{"compound": "Sr2CaTe3", "space_group": "P-3m1", "method": "PBEsol", "electron effective mass m* [m0]": 0.33}
{"compound": "Mg2CuAlSe4", "space_group": "I-42m, tetragonal", "method": "PBEsol", "electron effective mass m* [m0]": 0.15}
{"compound": "calcium metatantalate (CaTa2O6)", "space_group": "C2/m, monoclinic", "method": "PBEsol+U", "electron effective mass m* [m0]": 1.15}
{"compound": "BiSbTe2Br2", "space_group": "Pm, monoclinic", "method": "GLLB-SC", "electron effective mass m* [m0]": 0.22}
{"compound": "Ag2Zn2In2TeSe5", "space_group": "P1, triclinic", "method": "HISS", "electron effective mass m* [m0]": 0.13}
{"compound": "Zn2SnSiAsP3", "space_group": "P1, triclinic", "method": "r2SCAN", "electron effective mass m* [m0]": 0.40}
{"compound": "Cd3Sc3P3SeS2", "space_group": "Cm, monoclinic", "method": "LDA", "electron effective mass m* [m0]": 0.22}
{"compound": "RbBa2TaO5", "space_group": "Immm", "method": "r2SCAN", "remark": "doubtful", "electron effective mass m* [m0]": 1.31}
{"compound": "Mg2Sb2O7", "space_group": "C2/m", "method": "HSEsol", "electron effective mass m* [m0]": 0.37}
{"compound": "lutetium scandate (LuScO3)", "space_group": "P21/m, monoclinic", "method": "AM05", "electron effective mass m* [m0]": 1.30}
{"compound": "BaCaS2O8", "space_group": "R-3, rhombohedral", "method": "r²SCAN+D4", "electron effective mass m* [m0]": 0.49}
{"compound": "CaAg2SiSe4", "space_group": "I222, orthorhombic", "method": "r²SCAN+D3(BJ)", "electron effective mass m* [m0]": 0.22}
{"compound": "cesium tellurate (Cs2TeO4)", "space_group": "I-42m, tetragonal", "method": "LDA", "electron effective mass m* [m0]": 0.73}
{"compound": "AgLi2PS4", "space_group": "I-42m, tetragonal", "method": "PBEsol", "electron effective mass m* [m0]": 0.59}
{"compound": "CsBeBr2Cl", "space_group": "Cmc21", "method": "EV93", "electron effective mass m* [m0]": 0.42}
{"compound": "SrMg4S2O3", "space_group": "Cm", "method": "mTASK", "electron effective mass m* [m0]": 0.43}